Task: estimate the r2SCAN meta-GGA result for the (010) surface of Pb2Ti4O9F2 (space group C2/m) (ending in Pb2Ti4O9F2 over Pb2Ti4O9F2).
Answer: mean in-plane tensile surface stress 0.9 N/m

Task: estimate the r2SCAN meta-GGA result for a (10-1)-oriented surface of monoclinic Zr5TaN6 (space group C2/m, monoclinic) (Zr5TaN6-terminated, with Zr5TaN6 beneath).
Answer: mean in-plane tensile surface stress 4.4 N/m

Q: What does r2SCAN meta-GGA give for the (111) surface of Co23B6 (space group Fm-3m) (ending in 3 Co over 3 Co and 3 B)?
A: The mean in-plane tensile surface stress is 1.4 N/m.

Q: What does r2SCAN meta-GGA give for the (001) surface of Zr3Se (space group P42/n) (ending in Zr (out of ZrSe) over Se (out of ZrSe) and Zr)?
A: The mean in-plane tensile surface stress is 1.2 N/m.

Q: What does r2SCAN+rVV10 give for a (010)-oriented surface of orthorhombic Ca5Se4S (space group Immm, orthorhombic) (Ca5Se4S-terminated, with Ca5Se4S beneath)?
A: The mean in-plane tensile surface stress is 1.0 N/m.

Q: What does r2SCAN meta-GGA give for a (100)-oriented surface of orthorhombic NbPtGe (space group Pnma, orthorhombic) (Nb-terminated, with Pt beneath)?
A: The mean in-plane tensile surface stress is -3.8 N/m.

Task: estimate the r2SCAN meta-GGA result for the (110) surface of HfIr3 (space group Pm-3m) (ending in half a plane of Ir over HfIr).
Answer: mean in-plane tensile surface stress 2.1 N/m

Task: estimate the r2SCAN meta-GGA result for the (10-11) surface of Zr5C3N2 (space group R-3m) (ending in half a plane of Zr over N, Zr and C).
Answer: mean in-plane tensile surface stress -0.8 N/m

Task: estimate the r2SCAN meta-GGA result for a (111)-oriented surface of B2 ScPt (terminated by a half-occupied layer of Sc, with Pt beneath).
Answer: mean in-plane tensile surface stress 1.6 N/m

Q: What does r2SCAN meta-GGA give for a (101)-oriented surface of tetragonal Sc4GeSe3 (space group I4/mmm, tetragonal) (terminated by a half-occupied layer of ScSe, with ScSe and ScGe beneath)?
A: The mean in-plane tensile surface stress is 1.1 N/m.

Q: What does r2SCAN meta-GGA give for a (10-1)-oriented surface of monoclinic Y2PtSn (space group P2_1/m, monoclinic) (Sn-terminated, with Y beneath)?
A: The mean in-plane tensile surface stress is 0.9 N/m.

Task: estimate the r2SCAN+rVV10 result for a (10-1)-oriented surface of monoclinic BS2 (space group P2_1/c, monoclinic) (terminated by S (out of BS), with 2 S, B (out of BS), S, B, B, S and BS beneath).
Answer: mean in-plane tensile surface stress 0.0 N/m

Task: estimate the r2SCAN meta-GGA result for a (112)-oriented surface of orthorhombic SrAgAsO4 (space group Cmcm, orthorhombic) (O-terminated, with O beneath).
Answer: mean in-plane tensile surface stress 1.2 N/m

Q: What does r2SCAN meta-GGA give for the (001) surface of YNiPb (space group Pnma) (ending in Y over NiPb)?
A: The mean in-plane tensile surface stress is 1.6 N/m.

Task: estimate the r2SCAN+U result for a (11-1)-oriented surface of monoclinic Cr(BF4)2 (space group C2/c, monoclinic) (F-terminated, with B beneath).
Answer: mean in-plane tensile surface stress 0.3 N/m

Q: What does r2SCAN meta-GGA give for a (10-11)-oriented surface of rhombohedral Sc2AsS (space group R-3m, rhombohedral) (terminated by a half-occupied layer of S, with Sc beneath)?
A: The mean in-plane tensile surface stress is 0.6 N/m.